| Compound | Symmetry | System | Functional | Remark | Result |
|---|---|---|---|---|---|
| Ir | Fm-3m | silver diffusing by the vacancy mechanism, substitutional on the Ir site, paired with V_Ir | r²SCAN | this method missed its lab check on differences between solutes | activation energy of diffusion with equilibrium vacancies 4.02 eV; activation energy of diffusion at a fixed vacancy concentration 2.36 eV |
| calcium-doped ZrO2 in the polar Pca2_1 phase, Ca on 9.38% of cation sites with compensating V_O on 4.69% of O sites | - | fully relaxed, one Zr29Ca3O61 special quasirandom structure (SQS), single-domain, x_1 along the long axis and x_3 along P, with P referenced to fluorite | HSE | not checked against measurements; the polar phase is strongly distorted | C44 50 GPa; C55 43 GPa; C66 66 GPa |
| isolated TiO2(001) slab of 8 cation layers cleaved from bulk anatase (I41/amd) | - | without adsorbed species | r²SCAN+rVV10 | not checked against measurements | avg. bond length (cation layer no. 1 from the surface, top/bottom avg.) 1.879 angstrom; avg. bond length (cation layer no. 2 from the surface, top/bottom avg.) 1.944 angstrom; avg. bond length (cation layer no. 3 from the surface, top/bottom avg.) 1.945 angstrom; avg. bond length (cation layer no. 4 from the surface, top/bottom avg.) 1.944 angstrom |
| polar orthorhombic (Pca21) HfO2 with In on 6.25% of the cation sites and compensating vacancies on 1.56% of the O sites | - | stress-free, one quasi-random Hf30In2O63 cell | GGA-PBEsol | not checked against measurements | theoretical Eg (counting any defect levels) 3.49 eV |